Q: What does rev-vdW-DF2 give for C₂H₅ on EtCp-precovered Mo(110) (2.3 EtCp/nm²) (slab area 1.75 × 10⁻¹⁴ cm² per cell)?
A: The nearest surface Mo distance from adsorbate C is 2.26 Å, the nearest surface Mo distance from adsorbate H is 2.12 Å, the maximum C-H bond length within the adsorbate is 1.15 Å and the intra-adsorbate C–C bond length is 1.52 Å.